1. BiCu(CO3)2 (P21): r²SCAN+rVV10 ΔEf -1.28 eV/atom